Computed values

r2SCAN+rVV10 run on initially clean InP(110) with 8.2 adsorbed HCl molecules per nm², surface area of 1.47 nm² per cell (remark: a rebuilt layer, which a real surface needn't reach) finished: mean Bader charge of added H bonded to 1 P = -0.46 e, d(H-P), mean for added H bonded to 1 P = 1.412 Å
ωB97X-D3(BJ) run on gaseous SiMe3(dmae), name: (2-dimethylaminoethoxy)trimethylsilane finished: vibrational zero-point energy = 7.010 eV
DFT (PBEsol) run on Ag (Fm3̄m), substitutional Pt dopant (remark: this method missed its lab check) finished: triply degenerate eigenvalue of the elastic dipole tensor (> 0 for dilatation of the crystal) = -1.9 eV
transition-state theory on RPBE with PBEsol's prefactor run on a single Mo adatom on Mo(110) with Co in a quarter of its top layer (remark: not checked against measurements; the added element's arrangement is assumed) finished: surface-diffusion hop rate per path, lowest-barrier direction, 25 °C = 0.0023 s⁻¹, surface-diffusion hop rate per path, lowest-barrier direction, 100 °C = 2.5 s⁻¹, surface-diffusion hop rate per path, lowest-barrier direction, 250 °C = 7300 s⁻¹, surface-diffusion hop rate per path, lowest-barrier direction, 400 °C = 600000 s⁻¹
rev-vdW-DF2 run on gaseous Al2(C4H10NO)2(Me)4 in the saturated vapor over solid Al2(C4H10NO)2(Me)4 (C4H10NO has SMILES CNCCC[O-]), molecular crystal in the P21/c structure, primitive cell of 2 formula units (remark: this method missed its lab check on differences between like compounds; melting and decomposition are ignored; this method overstates metal-organics' vapor pressures, on average over tenfold; this functional's sublimation energies depend on the pseudopotentials) finished: mol. frac. at temp. where VP is 1 Torr = 0.070
CCSD(T)//PBE0-D3(BJ) run on gas-phase reaction Zr(tBu)Cl3 → ZrHCl3 + Me2C=CH2 (remark: not checked against measurements) finished: ΔrH(298 K) = 120.8 kJ mol⁻¹
CCSD(T)//ωB97X-D3(BJ) run on gaseous Mo(N2), name: (dinitrogen)molybdenum (remark: not checked against measurements) finished: ionization energy (adiabatic) = 6.44 eV, electron affinity at the fixed neutral geometry = 0.69 eV, electron affinity (adiabatic) = 0.72 eV, anion VDE = 0.72 eV
optB88-vdW//rev-vdW-DF2 run on formation of AlCl* and acac* from Al(acac)Cl* on the Al/Ni-terminated (110) face of NiAl, acac: acetylacetonate (remark: the same calculation in rev-vdW-DF2 missed its lab check) finished: reaction barrier measured from the adsorbed reactant = 1.64 eV
DFT (r2SCAN) run on a-InGaZnO₄ at a low density of 5.53 g/cm³, Zn atom (with a share of the trapped electrons; neighbours O at 1.97, 2.06 and 2.09 Å; nearest metal In at 2.58 Å; 2.43 Å from the defect) at interstitial H (charge -1; as a hydroxyl; nearest metals Zn at 2.4 Å, Zn at 2.5 Å, Zn at 2.7 Å, In at 3.2 Å and Ga at 3.3 Å) (remark: not checked against measurements; a learned potential made the glass; it may ionize in a larger cell; metals trap two of the electrons, and in HSE06 such forms are almost never as stable as charge +1; includes a lasting rearrangement of the glass; without the cell's charged background, about 0.2 eV higher per unit of positive charge; with the core hole its sign may differ) finished: initial-state contribution to the Zn 1s binding energy shift from the average over Zn atoms in the defect-free film = 0.58 eV, Zn 1s binding energy shift in the initial-state approximation, relative to the same atom without the defect = 0.35 eV
PBEsol + dilute-defect thermodynamics run on RhAl (Pm3̄m), Rh self-interstitial (remark: not checked against measurements; a host atom left its site as it relaxed; may not be converged with the cell's size) finished: low-temperature effective formation energy at exact stoichiometry = 7.49 eV
DFT (PBEsol) run on hydroxylated m-HfO₂(1̄11) with 2.3 terminal and 2.3 bridging OH groups per nm², band of the skeletal bend at Mo bonded to five C and O (mixed with the skeletal bend at O bonded to C and Hf; skeletal bend at C bonded to Mo and O; the 3rd highest in wavenumber of 3 such; one mode per cell) at the reacting site after the step Mo(CO)6 → Mo(CO)5* + CO, in-plane cell area of 1.3 nm² (remark: such values missed their lab check in r2SCAN+rVV10; the product may have lower forms) finished: harmonic frequency = 541 cm-1
hybrid DFT (HSE06) run on α-quartz SiO₂ (P3₂21), complex of N at the O position and a F interstitial defect, charge -1, spin 1/2, about C1 symmetry, nucleus: Si with 3 O at 1.66 to 1.72 Å, 1 F at 1.72 Å and 1 N at 1.73 Å, 1.73 Å from the atom with the most spin finished: site spin magnetisation (Voronoi-cell integration) = -0.008 electrons, N_s↑ − N_s↓ in the atom's PAW sphere = -0.004 electrons, p-orbital spin population in the atom's PAW sphere = -0.007 electrons, atomic d spin population ρ_d (PAW sphere) = -0.001 electrons
transition-state theory on r2SCAN+rVV10 run on clean Ru(0001), reaction Ru(EtCp)(dmpd) → C14H19Ru* + H* (by C-H scission; Ru(EtCp)(dmpd) = (2,4-dimethylpentadienyl)(ethylcyclopentadienyl)ruthenium) at a full inhibitor layer of 3-hexyne (bound by hexyne → C6H9* + ½ H2; 3.2 per nm²), A = 1.57 nm², P = 10 Pa (remark: not checked against measurements; a product has no bond to the surface, and might desorb; with estimated vibrations) finished: decadic logarithm of the reverse reaction rate constant, k in s⁻¹, at 250 °C = 4.3
CCSD(T)//ωB97X-D3(BJ) run on the gas-phase dissociative ionization e⁻ + RuCl2Br2 → RuCl2Br⁺ + Br + 2 e⁻ (remark: not checked against measurements; some of this molecule's thresholds have a large triples correction; a ground state's spin is unsure) finished: thermochemical threshold E_th(0 K) = 11.30 eV
hybrid DFT (HSE06) run on Zr4NiP (P4/mcc), r2SCAN structure finished: G/A (ballistic) across (001) = 0.437 ×10¹⁵ S/m², G/A (ballistic) across (100) = 0.341 ×10¹⁵ S/m², G/A (ballistic) across (110) = 0.345 ×10¹⁵ S/m², G/A (ballistic) across (101) = 0.418 ×10¹⁵ S/m², G/A (ballistic) across (111) = 0.401 ×10¹⁵ S/m²
r2SCAN+rVV10 run on initially bare Al(110), after adsorbing 26.7 O per nm², reaction H2O(g) → O(surface) + H2(g), 0.90 nm² cell (remark: this method missed its lab check; a rebuilt layer, which a real surface needn't reach) finished: ΔE_r averaged over coverage from 0 to this value = -2.69 eV